Calculated properties

InAl3B2P6 in P1, neutral B-on-P antisite (site 6 of 6), 24-atom cell, from the pure elements; DFT (LDA) (remark: doubtful: it includes the strain energy of another functional's geometry); formation energy: 2.28 eV
LaY2Lu3O9 in Cm, No. 8, neutral lutetium antisite on the yttrium site (site 1 of 2), 30 atoms per supercell, pure elements as reference; DFT-PBEsol; formation energy: 0.19 eV
CsLiSeO4 in F-43m, neutral Se vacancy, 56-atom cell, from the pure elements; PET-OMat-S+D3(BJ) (machine-learned potential) (remark: doubtful: the cell's symmetry or starting geometry may have kept it from a lower structure); formation energy: 11.16 eV
OsO2Cl2, neutral Cl-on-Os antisite in a sheet, 20-atom cell, from the pure elements; r²SCAN+SOC (remark: doubtful); formation energy: 10.18 eV
Ti6AlAs2 in P31m, No. 157, neutral arsenic-site vacancy, 27 atoms per supercell, pure elements as reference; DFT-HSE06 (remark: doubtful: it includes the strain energy of another functional's geometry); formation energy: 5.08 eV
YSc4AlN6 in Pmm2, neutral Y vacancy, 48-atom cell, from the pure elements; r²SCAN+D3(BJ); formation energy: 8.99 eV
Cd3ZnSn2O8 in Imm2, neutral Zn-on-Cd antisite (6-fold site), 28-atom cell, from the pure elements; vdW-DF2 (remark: doubtful: it includes the strain energy of another functional's geometry); formation energy: -1.44 eV
La2PoH4 in R-3m, No. 166, neutral polonium-site vacancy, 49 atoms per supercell, pure elements as reference; PET-MAD-S 1.6 (machine-learned potential); formation energy: 3.05 eV